r2SCAN predicts that H_i defect in amorphous Sn-Zn oxide, cation ratio Sn:Zn = 1:2 (charge +1, hydroxyl O bonded to Zn at 1.99 and 2.05 Å and Sn at 2.20 Å, next O at 1.55 Å from H) (remark: a learned potential made the glass; this method's wavenumbers just missed their lab check) has a harmonic O–H stretch wavenumber of 2678 1/cm, a d(O–H) of 1.018 angstrom and a net Bader charge of H of 0.63 e.